Simulation summary

PBE0-D3(BJ) gives the gas-phase reaction Fe(CO)5 → Fe(CO)4 + CO a Fe-C distance to the leaving ligand in the reactant of 1.794 Å, a total Wiberg-Mayer bond order to the leaving ligand of 0.77, a relaxed force constant of the bond that breaks of 293 N/m, a Bader charge on the leaving ligand in the reactant of -0.11 e and an electronic dissociation energy to unrelaxed fragments of 243 kJ/mol.